crystal, symmetry, case, theory, remark, result
InGa6As3Sb4, Imm2, -, rev-vdW-DF2, -, calculated HOMO-LUMO gap 0.057 eV
monoclinic Sn2Ge3SeTe4, #8, "neutral antisite Te on the Ge sublattice (site 2 of 3), 30-atom cell", TASK, -, calculated HOMO-LUMO gap 0.050 eV
rhombohedral strontium zincate, #166, "O-site N, 1 in 14", DFT-HSE06, -, calculated HOMO-LUMO gap 1.856 eV; total spin magnetic moment of the cell 1 μB; maximum local spin moment 0.585 μB
YMoB4, Pbam, "Zn substituting for B (site 3 of 4), 1 in 32", DFT-HSE06, -, calculated HOMO-LUMO gap 0.000 eV
monoclinic Ga3Al3N5P, #6, -, vdW-DF-cx, -, calculated HOMO-LUMO gap 0.000 eV
Cu2GaAlS2Se2, C2, "Pd substituting for Cu (site 2 of 2), 1 in 10", DFT-HSE06, -, calculated HOMO-LUMO gap 1.294 eV; total spin magnetic moment of the cell 1 μB; maximum local spin moment 0.551 μB
rhombohedral InGa5Sb6, #146, -, HSEsol+SOC, -, calculated HOMO-LUMO gap 0.167 eV
Bi2InSb3Te9, P3m1, -, rVV10, -, calculated HOMO-LUMO gap 0.093 eV
Ga4N3P, Pm, -, DFT-r2SCAN, -, calculated HOMO-LUMO gap 0.000 eV
tetragonal magnesium dicarbide, #136, "Mg-site Cl, 1 in 16", r2SCAN0, -, calculated HOMO-LUMO gap 2.371 eV; total spin magnetic moment of the cell 1 μB; maximum local spin moment 0.343 μB
clausthalite (lead monoselenide), -, "Pb-site Si, 12.5% Si", vdW-DF-cx, -, calculated HOMO-LUMO gap 0.177 eV
orthorhombic ordered GaAs0.375Sb0.625, #38, "Sb-site Se (site 3 of 4), 1 in 10", DFT (LDA), -, calculated HOMO-LUMO gap 0.000 eV
monoclinic Sn3Ge4Si5, #6, -, DFT-r2SCAN, -, calculated HOMO-LUMO gap 0.000 eV
trigonal ordered GaAs0.5Sb0.5, #156, "Ga-site Al (next to 4 Sb), 1 in 16", SG4, -, calculated HOMO-LUMO gap 0.000 eV
orthorhombic copper(II) metasilicate, #51, "O-site P (2-fold site), 1 in 18", HSE06+D3(BJ), not the ground state, calculated HOMO-LUMO gap 1.466 eV; total spin magnetic moment of the cell 7 μB; maximum local spin moment 0.833 μB
trigonal KFeMo2O8, #164, "neutral O vacancy (1-fold site), 36-atom cell", HSE12s, -, calculated HOMO-LUMO gap 0.781 eV; total spin magnetic moment of the cell 15 μB; maximum local spin moment 4.313 μB
orthorhombic Ba3SiCl2, #71, -, DFT-HSE06, -, calculated HOMO-LUMO gap 0.174 eV
tetragonal Cu2CdGeTe4, #121, "Cd-site Mg, 1 in 4", HSE12s, -, calculated HOMO-LUMO gap 0.745 eV
trigonal Ga6PSb5, #156, "Sb-site Se (site 4 of 5), 1 in 15", DFT-PBEsol, -, calculated HOMO-LUMO gap 0.000 eV
tetragonal gallium sesquitelluride, #109, "Te-site Sb (2-fold site), 1 in 18", SOGGA, -, calculated HOMO-LUMO gap 0.099 eV
monoclinic In5GaP4Sb2, #8, "neutral antisite Sb on the In sublattice (site 3 of 5), 36-atom cell", DFT-PBEsol, -, calculated HOMO-LUMO gap 0.000 eV
orthorhombic In2Ga2PSb3, #38, "Ga-site Ge (next to 4 Sb), 1 in 8", DFT-PBEsol, -, calculated HOMO-LUMO gap 0.000 eV
cubic Ba2CrNbO6, #225, "neutral O vacancy, 40-atom cell", DFT-HSE06, not the ground state, calculated HOMO-LUMO gap 0.357 eV; total spin magnetic moment of the cell 12 μB; maximum local spin moment 3.076 μB
triclinic Hg5ZnSeTe5, #1, "neutral antisite Zn on the Hg sublattice (site 3 of 5), 36-atom cell", DFT-HSE06, -, calculated HOMO-LUMO gap 0.140 eV